First-principles data

Formula  Case  Theory  Remark  ¹⁷O quadrupolar coupling constant C_Q [MHz]  EFG asymmetry parameter η
InGaZnO<sub>4</sub> (amorphous, low density, 5.24 g/cm³)  O atom (bonded to 1 In and 2 Ga; 2.99 Å from the defect) at interstitial H (charge -1; as H on metal; nearest metals In at 1.8 Å, In at 2.8 Å, Ga at 3.0 Å, Zn at 3.2 Å and In at 3.3 Å)  r2SCAN  such values missed their lab check; a learned potential made the glass; usually not the lowest form at this charge; includes a lasting rearrangement of the glass  4.59  0.24